Calculations on TaVCrRu [P4mm] with r2SCAN meta-GGA yield a nearest neighbours (V–Cr) of 2.54 Å, a nearest neighbours (V–Ru) of 2.63 Å and a nearest neighbours (Ta–Cr) of 2.64 Å.

With r2SCAN meta-GGA, we obtain for tetragonal HoNi10Si2 [No. 129] a nearest neighbours (Ni–Si) of 2.29 Å, a nearest neighbours (Ni–Ni) of 2.37 Å and a nearest neighbours (Ho–Ni) of 2.86 Å.

Calculations on Sr4GaAl [P4/mmm] with r2SCAN meta-GGA yield a nearest neighbours (Sr–Ga) of 3.36 Å and a nearest neighbours (Sr–Al) of 3.41 Å.

Calculations on tetragonal CaMgSn [No. 129] with r2SCAN meta-GGA yield a nearest neighbours (Mg–Sn) of 2.96 Å and a nearest neighbours (Ca–Sn) of 3.25 Å.